Computed values

Compound, System, Functional, Remark, Result
"freestanding HfO2 membrane with (001) faces and 6 cation layers, derived from the tetragonal P42/nmc polymorph", "indexed in a 3.6 × 3.6 × 5.2 Å basis, double-sided H2O adsorption, 4 per side per 25 Å² cell", r2SCAN+rVV10, "not checked against measurements; the film left that phase as it relaxed, and what it became depends on the search; some molecules are loosely bound and turn easily; sensitive to the arrangement of H", relative change in interlayer spacing from the bulk value for cation layers 1 and 2 (layer 1 at the face with the higher vacuum level) 1.3 %; relative change in interlayer spacing from the bulk value for cation layers 2 and 3 (layer 1 at the face with the higher vacuum level) 1.1 %; relative change in interlayer spacing from the bulk value for cation layers 3 and 4 (layer 1 at the face with the higher vacuum level) 1.1 %; relative change in interlayer spacing from the bulk value for cation layers 4 and 5 (layer 1 at the face with the higher vacuum level) 1.0 %; relative change in interlayer spacing from the bulk value for cation layers 5 and 6 (layer 1 at the face with the higher vacuum level) 1.1 %
diamond (carbon), "Cl at a substitutional site (Cl_C), net charge: +2, unpaired electrons: 1", r²SCAN, -, distance of the chlorine atom from its nominal lattice position 0.14 angstrom
gaseous Os(OH)4, name: tetrahydroxoosmium, binary-encounter-Bethe (BEB) theory on Hartree-Fock orbitals with an ωB97M-V threshold, not checked against measurements; its ionization threshold is unsure; Hartree-Fock's electronic state may differ from DFT's; a ground state's spin is unsure, total cross section for ionization by electron impact at 70 eV 11.0 Å²; total cross section for ionization by electron impact at 100 eV 11.4 Å²; total cross section for ionization by electron impact at 200 eV 9.82 Å²; total cross section for ionization by electron impact at 500 eV 6.18 Å²; total cross section for ionization by electron impact at 1000 eV 3.85 Å²
substitutional fluorine impurity (F_O) in amorphous In2O3, "O site with original O–In bond lengths of 2.13, 2.14, 2.31 and 2.34 Å, E_F at the CBM, referenced to ½F2 and ½O2", HISS, a learned potential made the glass; not checked against measurements; one site in one model, defect formation energy E^f[X^q] for q = +1 -0.78 eV